Calculated properties

junction between SrSnO3 and LaScO3, strained to K0.5Na0.5Ta0.25Nb0.75O3 (001) by a dielectric-dependent hybrid + spin-orbit coupling → valence band discontinuity ΔEv (positive if higher in SrSnO3) -0.873 eV, calculated energy gap of SrSnO3 4.612 eV, calculated energy gap of LaScO3 6.213 eV